Simulation summary

Formula & Space group & System & Theory & Remark & Result \\
\hline
BeCu$_2$I$_4$ & #121 & - & MACE-MPA-0+D3(BJ) (machine-learned potential) & - & isotropic shear modulus μ (Hill approximation) 13.10 GPa; Young's modulus (Voigt–Reuss–Hill average) 33.82 GPa; elastic constant C$_{11}$ 39.35 GPa; elastic constant C$_{12}$ 18.24 GPa; elastic constant C$_{13}$ 22.83 GPa; elastic constant C$_{33}$ 35.68 GPa \\
ordered ZrCo$_2$Mg$_{0.5}$Zn$_{0.5}$ & #38 & - & HSE06 & - & density of states within about 0.2 eV of the Fermi energy 0.144 states/eV per atom \\
As$_2$BaCo$_6$ & #123 & +0.8% (001) biaxial strain & r2SCAN & - & density of states within about 0.2 eV of the Fermi energy 0.770 states/eV per atom; spin polarisation of the electronic states near the Fermi level -54.25 %; largest atomic spin magnetic moment 2.036 Bohr magnetons \\
AlLa$_2$Si & #38 & -1.5% (010) biaxial strain & PBEsol & - & V/N 25.8 Å³/atom \\
B20 chromium monosilicide & - & (110) plane strained biaxially by +3%, remaining dimensions unchanged & r2SCAN & doubtful: the average over energy may be far from the value at the Fermi level itself, and can even change the other way & density of states within about 0.2 eV of the Fermi energy 1.052 states/eV per atom \\
Pt3AuBi8 & R-3 & - & r2SCAN & - & V/N 26.5 Å³/atom \\
C$_{26}$H$_{18}$N$_4$Ni & #36 & - & LDA & - & calculated minimum direct band gap 1.251 eV \\
BHf$_4$N$_3$ & #221 & - & LDA (VWN) & - & density of states within about 0.2 eV of the Fermi energy 0.286 states/eV per atom \\